Simulation summary

aluminum on the silicon site near the SiO2/Si3N4 interface, mixed N/O coordination (1 N, 3 O), 1.1 Å inside a-SiO2 from interface 2; HSE06 (remark: one site in one model; this method missed its lab check); vertical charge transition level above the VBM of amorphous Si3N4 (charge 0 → -1) 1.22 eV; reorganisation energy released in charge state -1 after vertical charge transition from 0 1.05 eV; ΔQ = (Σ m_i ΔR_i²)^½ between charge states 0 and -1 1.9 amu^½ Å
interstitial H atom in the vicinity of the a-Al2O3/a-Si3N4 interface, 1.1 Å from interface 2 in a-Si3N4, bonded to 1 O for q = +1 and to 1 Al + 1 Si for q = -1; HSE06 (remark: one site in one model; a metastable level; this method missed its lab check); vertical charge transition level above the VBM of amorphous Si3N4 (charge 0 → -1) 2.45 eV; reorganisation energy released in charge state -1 after vertical charge transition from 0 1.38 eV; vertical charge transition level above the VBM of amorphous Si3N4 (charge -1 → 0) -0.05 eV; reorganisation energy released in charge state 0 after vertical charge transition from -1 1.11 eV; ΔQ = (Σ m_i ΔR_i²)^½ between charge states 0 and -1 2.3 amu^½ Å